Calculated properties

1. gaseous CH2FCH2F, name: 1,2-difluoroethane: ωB97M-V//ωB97X-D3(BJ) (remark: the ion is at best metastable) F 2p contribution to the orbital occupied by the extra electron in the fragmented anion 49 %, C 2p contribution to the orbital occupied by the extra electron in the fragmented anion 45 %, excess-electron orbital RMS radius, dissociated anion 1.9 angstrom